Computed values

Crystal & Space group & Method & Position of the strongest Raman peak [cm⁻¹] & Strongest Raman peak area as % of total spectral area & Scattering efficiency per unit path length and solid angle of the strongest Raman peak [×10⁻⁹ per cm per sr] & Raman efficiency summed over all modes [×10⁻⁹ per cm per sr] & Tr(ε_∞)/3 \\
\hline
Al₈As₇Sb & F4̄3m & DFT-r2SCAN & 352 & 51 & 470 & 920 & 8.53 \\
rubidium calcium fluorocarbonate & P6̄2m & DFT-r2SCAN & 65 & 31 & 36 & 120 & 2.34 \\